Simulation summary

With optB88-vdW on rev-vdW-DF2 geometries, we obtain for an ordered monolayer of the phosphonic acid C12H27O3P (R-PO(OH)2 → RPO3H* + ½ H2, R = dodecyl) on unmodified cobalt (0001) (3.81 molecules per nm², 1 per cell) (remark: not checked against measurements; uncertain by about 0.2 μB) a change in the ferromagnetic slab's spin moment on coating of 0.1 μB per molecule.